Computed values

Formula & Case & Functional & Remark & Infrared intensity per cell for polarization perpendicular to the surface [km/mol] \\
\hline
α-cristobalite SiO2(101) with 4.9 single silanols per nm² & band of the C-H stretch of CH bonded to two C and Ru (the higher in wavenumber of 2 such; one mode per cell) at the reacting site after the step Ru(chd)(CO)3 → Ru(chd)(CO)2* + CO (chd = 1,3-cyclohexadiene), 1.6 nm² cell & GGA-PBEsol & not checked against measurements; the product may have lower forms & 1.2 \\